Calculated properties

dimerized Si(100)-(2×1) with one terminal Si-H bond per dimer atom, etch step (*Si)SiI3 → *SiI + SiI2(g) (SiI2 leaving; once the site has reacted with 2 HI), periodic slab with a lateral area of 1.18 nm² by rev-vdW-DF2//r²SCAN+rVV10 (remark: r2SCAN+rVV10 missed its lab check on barriers; may include the relief of strain in an etched pit) → reverse barrier (from the adsorbed products) 0.32 eV